Simulation summary

crystal, symmetry, functional, formation energy [eV/atom]
intermetallic ZrAuAl, P6̄m2, r2SCAN, -0.68